First-principles data

crystal & space group & case & method & remark & result \\
\hline
Zr$_3$In$_2$Al & P4/mmm & - & phonons alone in r2SCAN, at 300 K & - & mean free path of electrons at 300 K 7.6 nm; phonon-limited resistivity at 300 K 18.84 μΩ cm \\
perite PbBiO$_2$Cl & - & - & a photodiode's simulation (drift-diffusion, with HSE06's gap and AMSET on r2SCAN's bands) & for evenly absorbed light, since the calculation absorbs none & photodiode bandwidth 2.86 GHz; saturation current density 2557.7 A/cm² \\
Cd2TeS & P3m1 & - & r2SCAN with independent particles and HSE06's gap, where absorption reaches 1 per μm & - & photon energy at which absorption reaches 1 per μm 1.06 eV \\
permingeatite (Cu$_3$SbSe$_4$) & - & temperature: 300, mass of: Se, mass: 127.6 & Boltzmann equation in r2SCAN+rVV10, with Se's mass set to 127.6 & - & mean width of the phonons, as a share of their frequency, at 300 K by the Boltzmann equation in r2SCAN, with one element's mass changed 2.11 %; share of the lattice thermal conductivity that is tunnelling between modes at 300 K by the Boltzmann equation in r2SCAN, with one element's mass changed 2.41 %; share of the heat-carrying phonons' scattering that is by four-phonon collisions at 300 K by the Boltzmann equation in r2SCAN, with one element's mass changed 20.1 %; free path beyond which half of the heat is carried at 300 K by the Boltzmann equation in r2SCAN, with one element's mass changed 62.5 nm \\
MgAl$_6$O$_{10}$ & Cm & - & r2SCAN0 & - & density 3.70 g/cm³; energy above competing phases 42 meV/atom \\
barium yttrium tantalate & I4/m & - & r²SCAN & - & net magnetic moment 0.00 μB per atom \\
ZnAlSbTe & Pmm2 & - & HSE & - & theoretical least direct gap 1.52 eV \\
NbRhGe & Pnma & - & r²SCAN & - & density 9.66 g/cm³; energy above competing phases -109 meV/atom; cohesive energy 5.92 eV/atom; states at Fermi level 0.20 per eV per atom \\
Ni$_{12}$Ga$_3$Sn & P4/mmm & - & r²SCAN & - & volume 11.4 Å³ per atom \\
La$_2$TiO$_5$ & Pnma & - & the Bethe-Salpeter equation for an X-ray absorption spectrum (on r2SCAN's bands) & at one of O's 5 sites & cross-section at the first peak of the O K edge by the Bethe-Salpeter equation 1.95 Mb \\
NiRhTeO$_6$ & P4$_2$nm & - & PBEsol+U & - & static dielectric constant 18.4 \\
Pt$_2$ZnGa & Fm$\bar{3}$m & - & Meep, on r2SCAN+rVV10 & - & contrast of the mask's dense lines 98.4 %; mask's difference in best focus between two pitches 6.1 nm \\
ordered MgSe$_{0.2}$S$_{0.8}$ & C2/m & temperature: 300, grain: 20 & Boltzmann equation in the hybrid HSE06 & - & mean lattice thermal conductivity at 300 K by the Boltzmann equation in HSE06 5.36 W/(m K); lattice thermal conductivity in its worst direction at 300 K by the Boltzmann equation in HSE06 4.01 W/(m K); ratio of the best direction's lattice thermal conductivity to the worst's at 300 K by the Boltzmann equation in HSE06 1.68; mean width of the phonons, as a share of their frequency, at 300 K by the Boltzmann equation in HSE06 2.00 %; share of the lattice thermal conductivity that is tunnelling between modes at 300 K by the Boltzmann equation in HSE06 9.08 %; mean lattice thermal conductivity in HSE06 at 300 K in grains of 20 nm 2.68 W/(m K) \\
MoNi4 & I4/m & - & r²SCAN & - & net magnetic moment 0.00 μB per atom \\
MnFeB$_2$ & Amm2 & - & r2SCAN, from the optical spectrum & - & plasma energy of the free electrons 5.02 eV \\
defect chalcopyrite ZnGa2Se4 & I-4 & - & r²SCAN & - & electronic permittivity by r2SCAN 6.81 \\